r²SCAN gives Ba2YZrO6 (C2/m) (+2.4% biaxial strain parallel to (001), zero out-of-plane strain) a mean density of states in a window of roughly ±0.2 eV centred on EF of 0.948 states/eV per atom, a strain energy per atom of 14.46 meV/atom and an average in-plane stress (tensile positive) of 5.901 GPa.
PBEsol predicts that HfTi2Zn (P4/mmm) has a mean density of states in a window of roughly ±0.2 eV centred on EF of 0.996 states/eV per atom, a GH of 57.65 GPa, an isotropic Young's modulus in the Voigt–Reuss–Hill (VRH) scheme of 148.5 GPa, a C11 of 179.8 GPa, a C12 of 90.38 GPa and a C13 of 84.87 GPa.
PBEsol gives SrAlSi2 (P-3m1) (remark: doubtful) a mean density of states in a window of roughly ±0.2 eV centred on EF of 0.225 states/eV per atom.
r²SCAN gives Pt5In (P-62m) (under biaxial strain of -1.6% in the (0001) plane) a mean density of states in a window of roughly ±0.2 eV centred on EF of 0.997 states/eV per atom, a strain energy per atom of 7.931 meV/atom and an average in-plane stress (tensile positive) of -5.129 GPa.
r2SCAN-L predicts that SrAg4In (F-43m) (at the lattice parameters of SrPt4In) has a mean density of states in a window of roughly ±0.2 eV centred on EF of 0.425 states/eV per atom.
rVV10 gives SnPtS2Te2 (P3m1) (under biaxial strain of +1% in the (0001) plane) (remark: doubtful: it relaxed to a cell whose proportions differ from the given one's by over 8%) a mean density of states in a window of roughly ±0.2 eV centred on EF of 0.415 states/eV per atom, a strain energy per atom of 1.194 meV/atom and an average in-plane stress (tensile positive) of 0.843 GPa.
HSE06 predicts that TaRuCoAl (P4mm) has a mean density of states in a window of roughly ±0.2 eV centred on EF of 0.330 states/eV per atom and an average electron speed at the Fermi level of 4.420 10⁵ m/s.
HSE06 gives AuSn (P-6m2) (at the lattice parameters of AuAl) a mean density of states in a window of roughly ±0.2 eV centred on EF of 0.362 states/eV per atom.
vdW-DF3-opt2 predicts that TiWInC (P-6m2) has a mean density of states in a window of roughly ±0.2 eV centred on EF of 0.500 states/eV per atom.
r²SCAN predicts that PdInAu2Sn2 (R3m) has a mean density of states in a window of roughly ±0.2 eV centred on EF of 0.374 states/eV per atom, an intraband plasma frequency ωp (isotropic average) of 6.416 eV, a ħω_p,ab of 6.588 eV, an ωp ∥ c of 6.057 eV, a ρ × λ (directional average) of 11.76 10⁻¹⁶ Ω m² and a bulk resistivity × MFP, basal plane of 11.09 10⁻¹⁶ Ω m².
LDA gives W4MoC4 (I4/m) (on the lattice of Ta4MoC4) a mean density of states in a window of roughly ±0.2 eV centred on EF of 0.484 states/eV per atom.
r2SCAN+D3(BJ) gives Ta2VC (P63/mmc) a mean density of states in a window of roughly ±0.2 eV centred on EF of 0.964 states/eV per atom.
PBEsol gives NbAl (Cmmm) a mean density of states in a window of roughly ±0.2 eV centred on EF of 0.457 states/eV per atom, an average electron speed at the Fermi level of 5.513 10⁵ m/s, a GH of 74.55 GPa, an isotropic Young's modulus in the Voigt–Reuss–Hill (VRH) scheme of 192.7 GPa, a νH of 0.293 and a longitudinal wave speed cL in a polycrystal of 6.471 km/s.
PBEsol gives SrMgAl (P4/nmm) a mean density of states in a window of roughly ±0.2 eV centred on EF of 0.674 states/eV per atom, a GH of 18.73 GPa, an isotropic Young's modulus in the Voigt–Reuss–Hill (VRH) scheme of 47.30 GPa, a C11 of 57.44 GPa, a C12 of 18.69 GPa and a C13 of 26.08 GPa.
SOGGA gives ordered AlP0.75Sb0.25 (R3m) a mean density of states in a window of roughly ±0.2 eV centred on EF of 0.072 states/eV per atom.
r²SCAN predicts that Li3Tl (Fm-3m) (+1% biaxial strain parallel to (111), zero out-of-plane strain) has a mean density of states in a window of roughly ±0.2 eV centred on EF of 0.369 states/eV per atom, an average electron speed at the Fermi level of 9.000 10⁵ m/s, a strain energy per atom of 0.743 meV/atom and an average in-plane stress (tensile positive) of 0.625 GPa.
optB88-vdW gives Ga2NP (R3m) (uniaxial strain ε = -1% along [1-100]) a mean density of states in a window of roughly ±0.2 eV centred on EF of 0.079 states/eV per atom.
optB88-vdW gives InH3 (Immm) a mean density of states in a window of roughly ±0.2 eV centred on EF of 0.227 states/eV per atom and an average electron speed at the Fermi level of 4.475 10⁵ m/s.
PBEsol gives CSi4 (I-4m2) a mean density of states in a window of roughly ±0.2 eV centred on EF of 0.102 states/eV per atom.
HSE06 gives FeNi7 (Fm-3m) a mean density of states in a window of roughly ±0.2 eV centred on EF of 0.354 states/eV per atom, an electron spin polarization in an energy window around EF of -36.76 % and a largest atomic spin magnetic moment of 3.509 μB.
rMS-RPBEl predicts that CaAgIn (I4/mmm) (at the lattice parameters of CaMgIn) has a mean density of states in a window of roughly ±0.2 eV centred on EF of 0.583 states/eV per atom.
HSE06 predicts that Hf4AgGa (I422) has a mean density of states in a window of roughly ±0.2 eV centred on EF of 0.864 states/eV per atom.
r²SCAN predicts that BaMgIn3 (I-4m2) has a mean density of states in a window of roughly ±0.2 eV centred on EF of 0.310 states/eV per atom, an intraband plasma frequency ωp (isotropic average) of 3.974 eV, a ħω_p,ab of 4.417 eV, an ωp ∥ c of 2.893 eV, a ρ × λ (directional average) of 24.05 10⁻¹⁶ Ω m² and a bulk resistivity × MFP, basal plane of 19.99 10⁻¹⁶ Ω m².
LDA gives NbW3Ru2C3 (P3m1) a mean density of states in a window of roughly ±0.2 eV centred on EF of 0.640 states/eV per atom.
TM gives tin ditelluride (I4/mmm) a mean density of states in a window of roughly ±0.2 eV centred on EF of 0.634 states/eV per atom.
PBEsol+SOC gives NiIr7 (Fm-3m) a mean density of states in a window of roughly ±0.2 eV centred on EF of 1.152 states/eV per atom, a largest atomic spin magnetic moment of 0.757 μB and a maximum absolute site-resolved orbital moment m_orb of 0.023 μB.
r2SCAN+SOC gives ordered Ba0.5Sr0.5PtGe3 (Amm2) (uniaxial strain ε = -1.5% along [001]) a mean density of states in a window of roughly ±0.2 eV centred on EF of 0.310 states/eV per atom, a strain energy per atom of 1.637 meV/atom and a tension-positive uniaxial stress of -1.678 GPa.
SCAN gives Si3CSn2 (Imm2) (under biaxial strain of +1.5% in the (100) plane) a mean density of states in a window of roughly ±0.2 eV centred on EF of 0.160 states/eV per atom.
r²SCAN gives GdFe2 (Fd-3m) (remark: not the ground state) a mean density of states in a window of roughly ±0.2 eV centred on EF of 0.932 states/eV per atom, an electron spin polarization in an energy window around EF of -66.53 % and a largest atomic spin magnetic moment of 6.625 μB.
r²SCAN predicts that TaRu3Ge2 (P4/mmm) (uniaxial strain ε = -0.8% along [001]) has a mean density of states in a window of roughly ±0.2 eV centred on EF of 0.540 states/eV per atom and a tension-positive uniaxial stress of -1.888 GPa.
PBEsol gives V2Cr3 (I4/mmm) (under biaxial strain of +1% in the (110) plane) a mean density of states in a window of roughly ±0.2 eV centred on EF of 0.648 states/eV per atom, a strain energy per atom of 2.638 meV/atom and an average in-plane stress (tensile positive) of 3.411 GPa.
TM predicts that HP-LaPdSn has a mean density of states in a window of roughly ±0.2 eV centred on EF of 0.306 states/eV per atom.